Computed values

* InAsSe3 [Cmc21, #36]: HSE06 hybrid DFT calculated E_gap 1.16 eV
* NaSr7Sn8F48 [Fm-3m]: r²SCAN0 calculated E_gap 0.00 eV
* HfTi7O16 [Imm2], no spin: r²SCANh calculated E_gap 3.25 eV
* triclinic NdBO3: HSE06 hybrid DFT (remark: 4f levels left out) calculated E_gap 6.68 eV
* CsPO2NH [R-3, #148]: HSE06 hybrid DFT calculated E_gap 6.82 eV
* TiAs2O7 [C2/c]: HSE06 hybrid DFT calculated E_gap 4.61 eV
* HfBe8Sn7As16 [I-4, #82]: r²SCANh calculated E_gap 1.40 eV
* Sc4As3S [Cmmm, #65]: r²SCAN+rVV10 calculated E_gap 0.00 eV
* ZrTiAs [Pnma]: r²SCAN+rVV10 calculated E_gap 0.00 eV
* KIO4 [I41/a]: HSE06 hybrid DFT calculated E_gap 4.59 eV
* rhombohedral Bi2Te3 [R-3m, #166], start: r²SCAN: GW (G₀W₀@r²SCAN) calculated E_gap 0.89 eV [expt.: band gap 0.15 eV (0 K)]
* Ba3BP3O12 [Ibca]: HSE06 hybrid DFT calculated E_gap 6.88 eV